β-Si3N4(0001) with surface densities of 6.0 nm⁻² for NH2 and 6.0 nm⁻² for NH, gain peak (mostly the symmetric N-H stretch of weakly hydrogen-bonded NH2 bonded to Hf and Si) in the infrared difference spectrum (after less before, reacting groups only, field normal to the surface, 20 cm-1 line width) of the step N-HfCl2(NH2)* + NH3 → N-HfCl(NH2)2* + HCl (earlier: HfCl4 binds at N-H and loses Cl as HCl, then NH3 replaces the grafted group's Cl with NH2, releasing HCl), simulation cell of 1.5 nm²
functional: r²SCAN+rVV10
remark: not checked against measurements; the product may have lower forms
infrared intensity gained (per cell, as that of one line of the same height): 24 km/mol

Ru(0001) surface with a (2×2) overlayer of O in hcp hollows at 0.25 ML coverage, gain peak (mostly the antisymmetric C-H stretch of CH3 bonded to Pt) in the infrared difference spectrum (after less before, reacting groups only, field normal to the surface, 20 cm-1 line width) of the step Pt(MeCp)Me3 → Pt(MeCp)Me2* + Me*, simulation cell of 1.0 nm²
functional: r²SCAN+rVV10
remark: not checked against measurements; the product may have lower forms
infrared intensity gained (per cell, as that of one line of the same height): 9.4 km/mol

bare Ir(111), gain peak (mostly the antisymmetric C-H stretch of CH3 bonded to Pt) in the infrared difference spectrum (after less before, reacting groups only, field normal to the surface, 20 cm-1 line width) of the step Pt(MeCp)Me3 → Pt(MeCp)Me2* + Me*, 1.0 nm² cell
functional: r²SCAN+rVV10
remark: not checked against measurements; other bonds also changed, which the equation doesn't show; the product may have lower forms
infrared intensity gained (per cell, as that of one line of the same height): 18 km/mol

β-Ga2O3(010) with no adsorbed species, gain peak (mostly the antisymmetric C-H stretch of CH3 bonded to Si) in the infrared difference spectrum (after less before, reacting groups only, field normal to the surface, 20 cm-1 line width) of the step SiMe3(NMe2) → SiMe3* + NMe2*, simulation cell of 1.4 nm²
functional: r²SCAN+rVV10
remark: not checked against measurements; the product may have lower forms
infrared intensity gained (per cell, as that of one line of the same height): 19 km/mol